Zr₃RhCo₂Ga₃ intermetallic in P6̄2m, hexagonal by PET-OMat-S (machine-learned potential) → formation energy from the elements -0.66 eV atom⁻¹